First-principles data

When the (010) face of Au2S3 (digold trisulfide) in Fdd2 (film thickness 10.6 Å) is calculated with WC (remark: doubtful: it includes the strain energy of another functional's geometry), the E_surf is 0.53 J/m^2. We ran DFT (LDA) on a two-dimensional structure of Bi2Te3 (bismuth(III) telluride) in R-3m (N = 3 layers) and found that its cleavage energy is 0.39 J/m^2. We ran DFT-PBEsol on a two-dimensional structure of HfSSn2Te5 (remark: doubtful) and found that its E_vac − EF is 5.16 eV. When ordered Hg0.5Cd0.5Te in P-4m2 is calculated with DFT-PBEsol, the average volume per atom is 34.4 Å³/atom. We ran WC on a sheet of Mo3SeS5 (remark: doubtful) and found that its electron affinity is 4.35 eV. We ran DFT-PBEsol on the (100) face of ordered MgSn0.5Si0.5N2 in I-4 (film thickness 11.8 Å) and found that its electron affinity is 5.08 eV. When CSTl2V in P-6m2 is calculated with DFT-PBEsol, the density of states N(E) averaged over approximately EF ± 0.2 eV is 0.587 states/eV per atom, the spin polarization near the Fermi level is 62.66 % and the largest local spin magnetic moment μ_spin is 0.695 μB. We ran DFT-PBEsol on the (010) surface of VWCo2Si2 in Pmc21 (20.4 Å film) and found that its E_surf is 3.23 J/m^2.